* B6 C3 S2 Se1, 2D slab: PBEsol (remark: doubtful: the cell and its end members may not have kept one structure) alloy formation energy referenced to the corresponding B2CSe and B2CS sheets -10.90 meV/atom